DFT results

Calculations on a neutral O-site vacancy in GdSnO (P4/nmm) (24-atom host supercell, chemical potentials taken from the elemental phases) with MACE-MPA-0 (machine-learned potential) yield an E_form of 6.5 eV.
With r²SCAN+D3(BJ), we obtain for Se on the S site (4-fold site) in BiSbOS2 (Cmme) (1/12 substitution) a substitution energy of 0.2 eV.
With r²SCAN+SOC, we obtain for the (110) Ti2PdCu2 surface (P4/nmm) (9.0 Å thick) a work function of 4.5 eV.
Calculations on a neutral Al-on-Cu antisite in ScCu2Al (Fm-3m) (32-atom cell, from the pure elements) with PET-OMat-S (machine-learned potential) yield an E_form of 0.3 eV.